Calculated properties

When YScS$_3$ in Pnma is calculated with r2SCAN shifted to the HSE06 gap, the refractive index at 589 nm (along a) is 2.83, the refractive index at 589 nm (along b) is 2.75 and the refractive index at 589 nm (along c) is 2.76.